Simulation summary

compound	space group	case	method	result
V3MoN4	P63/mmc, hexagonal	-	r2SCAN	magnetic moment 0.0 μB/atom
BaPbHf2Ge3O12	P212121, orthorhombic	-	r2SCAN	volume 15 Å³/atom
W5Al3	P4/mmm, tetragonal	-	r²SCAN, with independent particles	film's extinction coefficient k at 248 nm 2.83; film's refractive index n at 248 nm 2.41
magnesium hexafluorotitanate (MgTiF6)	R-3, rhombohedral	-	HSE06	calculated least direct gap 7.05 eV
Ba2SrPbTe4	Pmma, orthorhombic	-	r²SCAN+rVV10	bulk modulus 36 GPa
B2SeS	P213, cubic	-	HSE06	volume 12 Å³/atom
Dy2MgSi2	P4/mbm, tetragonal	-	r2SCAN	resistivity at 300 K of a square wire 8 nm wide in r2SCAN 40.8 μΩ cm
Na3BiSe3	P213	carriers: electrons	HSE06	electron mass in HSE06, in the lightest direction 1.45 mₑ; electron mass in HSE06, in the heaviest direction 1.45 mₑ; density-of-states mass of the electrons in HSE06 2.83 mₑ; assured density-of-states mass of the electrons in HSE06 2.83 mₑ; complexity factor of the electrons in HSE06 2.7; assured complexity factor of the electrons in HSE06 2.7